Simulation summary

LDA gives ZnCdSSe in P3m1, #156 (biaxially strained by -2.25% in the (0001) plane, cell otherwise fixed) a ⟨d_NN⟩ of 2.367 Å, a shortest Zn nearest-neighbour distance of 2.326 Å and a first-shell Zn bond distance (max.) of 2.374 Å. GGA-PBEsol predicts that ordered Sn0.2Ge0.8Se in Cm, #8 (biaxially strained by -3% in the (001) plane, cell otherwise fixed) has a ⟨d_NN⟩ of 2.656 Å, a shortest Se nearest-neighbour distance of 2.641 Å and a first-shell Se bond distance (max.) of 2.935 Å. GGA-PBE gives MnO2 in P42nm (-3% biaxial strain in the (001) plane, other dimensions held) a ⟨d_NN⟩ of 1.845 Å, a shortest Mn nearest-neighbour distance of 1.845 Å and a first-shell Mn bond distance (max.) of 1.880 Å. GGA-PBE gives Ta3VO10 (tantalum vanadium oxide) in Pm, #6 (in the Ta3NbO10 lattice) a ⟨d_NN⟩ of 1.909 Å and a ⟨d_NN⟩ (V site, 6-fold coordination) of 1.980 Å.